{"compound": "In-Zn-O in the amorphous phase (In:Zn at. ratio 1:3)", "system": "Zn atom (bonded to 4 O; 3.54 Å from the defect) at an O vacancy holding two H (charge +2; as one H on metal and a hydroxyl; the missing O was bonded to 1 In and 3 Zn; nearest metals Zn at 1.9 Å, Zn at 1.9 Å, In at 2.4 Å, Zn at 2.5 Å and Zn at 3.0 Å)", "method": "r2SCAN", "remark": "such values missed their lab check; a learned potential made the glass", "nuclear quadrupole coupling constant C_Q of ⁶⁷Zn [MHz]": -20.1, "EFG asymmetry parameter η": 0.87}
{"compound": "a-In–Ga–Zn–O with cation ratio In:Ga:Zn = 1:3:2", "system": "Zn atom (bonded to 5 O; 2.73 Å from the defect) at an O vacancy holding one H (charge -1; as H on metal; the missing O was bonded to 1 In and 3 Ga; nearest metals Ga at 1.8 Å, Ga at 2.2 Å, In at 2.2 Å, Ga at 2.4 Å and Ga at 3.0 Å)", "method": "HSE06 on r2SCAN geometries", "remark": "such values missed their lab check; a learned potential made the glass; metals trap two of the electrons, and in HSE06 such forms are almost never as stable as charge +1; includes a lasting rearrangement of the glass", "nuclear quadrupole coupling constant C_Q of ⁶⁷Zn [MHz]": -20.9}